Simulation summary

DFT-LDA run on rutile TiO2 codoped with 1 Ga_Ti and 1 Ta_Ti per 16 f.u., lowest arrangement found, stress-free, space group Fmmm, the ideal rutile cell's axes a ≤ b, single domain at 0 K and fixed strain (remark: the same calculation in r2SCAN+rVV10 missed its lab check; functionals disagree over twofold along one direction; undoped rutile TiO2 comes out much too soft) finished: lowest principal static permittivity = 177, middle principal static permittivity = 206, highest principal static permittivity = 253
r²SCAN+rVV10 with PBEsol's Born charges and ε∞ run on SrTiO3/LaAlO3 superlattice (perovskite structure, (110) orientation), 1 and 1 cation planes in turn, stress-free, space group Pmma, pseudocubic axes a ≤ b, single domain at 0 K and fixed strain (remark: this method missed its lab check; omits the quantum motion that keeps real SrTiO3 non-polar) finished: lowest principal static permittivity = 25.3, middle principal static permittivity = 46.8, highest principal static permittivity = 49.0
DFT (PBEsol) run on rutile TiO2 codoped with 2 Al_Ti and 2 Cl_O per 8 f.u., lowest arrangement found, stress-free, space group Cm, the ideal rutile cell's axes a ≤ b, single domain at 0 K and fixed strain (remark: the same calculation in r2SCAN+rVV10 missed its lab check; the cell is polar, so this may be a frozen ferroelectric's response; undoped rutile TiO2 comes out much too soft) finished: lowest principal static permittivity = 18.9, middle principal static permittivity = 37.6, highest principal static permittivity = 44.9
DFT-LDA run on rutile TiO2 codoped with 1 Er_Ti and 1 F_O per 8 f.u., lowest arrangement found, stress-free, space group Cm, the ideal rutile cell's axes a ≤ b, single domain at 0 K and fixed strain (remark: the same calculation in r2SCAN+rVV10 missed its lab check; a very soft mode makes the permittivity uncertain along one axis; the cell is polar, so this may be a frozen ferroelectric's response; undoped rutile TiO2 comes out much too soft) finished: lowest principal static permittivity = 68.2, middle principal static permittivity = 98.7, highest principal static permittivity = 177
DFT (PBEsol) run on Ruddlesden-Popper Sr3Ti2O7 with 2 Ca for Sr in 2 formula units, lowest arrangement found, stress-free, space group Cc, the ideal Ruddlesden-Popper cell's axes a ≤ b, single domain at 0 K and fixed strain (remark: the same calculation in r2SCAN+rVV10 missed its lab check; the cell is polar, so this may be a frozen ferroelectric's response) finished: lowest principal static permittivity = 29.1, middle principal static permittivity = 86.1, highest principal static permittivity = 92.0
r²SCAN+rVV10 with PBEsol's Born charges and ε∞ run on Ba-alloyed SrTiO3 perovskite with 4 Ba on the Sr sublattice per 8 formula units, one quasi-random cell, stress-free, space group Cc, pseudocubic axes a ≤ b ≤ c, single domain at 0 K and fixed strain (remark: this method missed its lab check; functionals disagree over twofold along one direction; the cell is polar, so this may be a frozen ferroelectric's response; omits the quantum motion that keeps real SrTiO3 non-polar) finished: lowest principal static permittivity = 59.8, middle principal static permittivity = 125, highest principal static permittivity = 146
r²SCAN+rVV10 with PBEsol's Born charges and ε∞ run on rutile-structured TiO2 with Ti-site Zr substitution (1 in 8 f.u.), (110) film at 0% biaxial strain, space group C2/m, the ideal rutile cell's axes a ≤ b, single domain at 0 K and fixed strain (remark: this method missed its lab check; for one orientation of the dopants; undoped rutile TiO2 comes out much too soft) finished: lowest principal static permittivity = 145, middle principal static permittivity = 169, highest principal static permittivity = 256
DFT (PBEsol) run on rs-MgO (16-f.u. supercell, 2 Mg replaced with Be), one quasi-random cell, (111) film clamped to the lattice of VN, space group P1, pseudocubic axes a ≤ b ≤ c, single domain at 0 K and fixed strain (remark: the same calculation in r2SCAN+rVV10 missed its lab check; r2SCAN+rVV10 misses the rise in permittivity seen in real (Be,Mg)O films) finished: lowest principal static permittivity = 9.41, middle principal static permittivity = 10.8, highest principal static permittivity = 10.9